Calculated properties

formula	case	theory	remark	quadrupole coupling C_Q of ¹⁷O [MHz]	field-gradient asymmetry η
amorphous In-Zn mixed oxide with a molar In-to-Zn ratio of 5:1	O atom (neighbours In at 2.09 Å (which has 5 O), In at 2.10 Å (5 O), In at 2.27 Å (6 O), In at 2.34 Å (5 O); 2.43 Å from the defect) at an O vacancy holding one H (charge -1; as H on metal; the missing O was bonded to 4 In; nearest metals In at 2.0 Å, In at 2.2 Å, In at 2.3 Å, In at 2.4 Å and Zn at 3.3 Å)	HSE06 on r2SCAN geometries	such values missed their lab check; a learned potential made the glass; it may ionize in a larger cell; metals trap two of the electrons, and in HSE06 such forms are almost never as stable as charge +1	2.25	0.03